Simulation summary

Q: What does r2SCAN give for IrBa3O7 (space group P4/mbm) (remark: doubtful)?
A: The net magnetization is 0.1 μB/atom.